DFT results

C₅Cl₃MnO₅Sn (#14), -2% biaxial strain in the (001) plane by r2SCAN -> m_e* 1.87 m_0